Compound, System, Method, Remark, Electron-impact ionisation rate coefficient for Maxwellian electrons at kT = 2 eV [m³/s], Electron-impact ionisation rate coefficient for Maxwellian electrons at kT = 3 eV [m³/s], Electron-impact ionisation rate coefficient for Maxwellian electrons at kT = 5 eV [m³/s], Electron-impact ionisation rate coefficient for Maxwellian electrons at kT = 10 eV [m³/s]
gaseous W(C6H6)2, name: bis(benzene)tungsten, binary-encounter-Bethe (BEB) theory on Hartree-Fock orbitals with an ωB97M-V threshold, not checked against measurements; Hartree-Fock's electronic state may differ from DFT's, 1.1e-14, 3.7e-14, 1.2e-13, 3.8e-13